According to PBEsol+SOC, tetragonal FeNi2Ga (space group P4/mmm, #123) has a D(E) averaged from about 0.2 eV below to about 0.2 eV above EF of 0.915 states/eV per atom, a maximum site-projected spin moment of 2.397 μB and a maximum absolute local orbital moment of 0.087 μB.
At the DFT (LDA) level, orthorhombic La2Ni3 (space group Cmce, #64) (-1% strain applied along the [001] axis) shows a D(E) averaged from about 0.2 eV below to about 0.2 eV above EF of 0.825 states/eV per atom, a strain energy Es of 0.272 meV/atom and a uniaxial tensile stress (negative in compression) of -0.463 GPa.
According to SCAN, tetragonal CdGa2 (space group I4/mmm, #139) (using the InGa2 cell parameters) has a D(E) averaged from about 0.2 eV below to about 0.2 eV above EF of 0.394 states/eV per atom and an average electron speed at the Fermi level of 12.00 10⁵ m/s.
At the SCAN level, NbO (space group Pm-3m) (+0.75% uniaxial strain along [111]) shows a D(E) averaged from about 0.2 eV below to about 0.2 eV above EF of 0.331 states/eV per atom.
At the HSE06+D3(BJ) level, HfZrTaS6 (space group P3m1) (on the lattice of HfZrTaSe6) shows a D(E) averaged from about 0.2 eV below to about 0.2 eV above EF of 0.180 states/eV per atom.
According to DFT (LDA), trigonal Sc2C (discandium carbide) (space group P-3m1, #164) has a D(E) averaged from about 0.2 eV below to about 0.2 eV above EF of 0.930 states/eV per atom and an average electron speed at the Fermi level of 2.105 10⁵ m/s.
According to DFT (PBEsol), Au2CuGe4 (space group R-3m) has a D(E) averaged from about 0.2 eV below to about 0.2 eV above EF of 0.394 states/eV per atom.
According to SOGGA, orthorhombic Mn3Ni5 (space group Cmmm, #65) has a D(E) averaged from about 0.2 eV below to about 0.2 eV above EF of 0.851 states/eV per atom, a spin polarisation near the Fermi level of 18.93 % and a maximum site-projected spin moment of 3.287 μB.
According to N12-SX, tetragonal ZrHfSi (space group I4/mmm, #139) has a D(E) averaged from about 0.2 eV below to about 0.2 eV above EF of 0.536 states/eV per atom.
At the DFT (r2SCAN) level, Mg2Ir3Ga (space group R-3m) shows a D(E) averaged from about 0.2 eV below to about 0.2 eV above EF of 0.807 states/eV per atom, a Voigt–Reuss–Hill shear modulus of 58.14 GPa, an isotropic Young's modulus in the Voigt–Reuss–Hill (VRH) scheme of 157.3 GPa, a second-order elastic constant C11 of 276.9 GPa, a second-order elastic constant C12 of 164.3 GPa and a second-order elastic constant C13 of 109.8 GPa.
At the DFT (r2SCAN) level, Ti2HfMoC4 (space group C2/m) (+0.75% biaxial strain in the (001) plane) shows a D(E) averaged from about 0.2 eV below to about 0.2 eV above EF of 0.322 states/eV per atom, a strain energy Es of 2.280 meV/atom and a mean in-plane stress σ∥ (positive = tensile) of 4.511 GPa.
According to DFT (r2SCAN), cubic TaMoNiAl (space group F-43m, #216) (+1.5% strain applied along the [001] axis) has a D(E) averaged from about 0.2 eV below to about 0.2 eV above EF of 0.355 states/eV per atom, an average electron speed at the Fermi level of 2.173 10⁵ m/s, a strain energy Es of 2.110 meV/atom and a uniaxial tensile stress (negative in compression) of 3.030 GPa.
At the DFT (LDA) level, hexagonal Ba5Mg (space group P-62m, #189) shows a D(E) averaged from about 0.2 eV below to about 0.2 eV above EF of 1.477 states/eV per atom.
At the rMS-RPBEl level, tetragonal InSn3 (space group I-42d, #122) shows a D(E) averaged from about 0.2 eV below to about 0.2 eV above EF of 0.423 states/eV per atom.
According to r2SCAN-L, tetragonal LaCu2Ga2 (space group P4/nmm, #129) (using the SrCu2Ga2 cell parameters) has a D(E) averaged from about 0.2 eV below to about 0.2 eV above EF of 0.608 states/eV per atom.
According to MS2, rhombohedral CrB3 (space group R-3m, #166) has a D(E) averaged from about 0.2 eV below to about 0.2 eV above EF of 0.340 states/eV per atom.